First-principles data

DFT (PBE) gives Zn<sub>3</sub>Pb (Pm-3m) (remark: doubtful: the cell and its end members may not have kept one structure) a mixing energy relative to Pb and Zn in the Fm-3m structure of 186.7 meV per atom.